{"formula": "orthorhombic Sn2Au3Ca3", "sg": "Cmcm", "xc": "r2SCAN", "(ρλ)_max (worst transport axis) [×10⁻¹⁶ Ω m²]": 36.1}
{"formula": "trigonal Al2Co2Si", "sg": "P-3m1", "xc": "r2SCAN", "(ρλ)_max (worst transport axis) [×10⁻¹⁶ Ω m²]": 14.2}
{"formula": "tetragonal Mn2CrSbN", "sg": "P4/mmm", "xc": "r2SCAN", "(ρλ)_max (worst transport axis) [×10⁻¹⁶ Ω m²]": 140}
{"formula": "monoclinic Cr2V6Ti", "sg": "C2/m", "xc": "r2SCAN", "(ρλ)_max (worst transport axis) [×10⁻¹⁶ Ω m²]": 12.3, "spin polarization P of the electric current [%]": 9}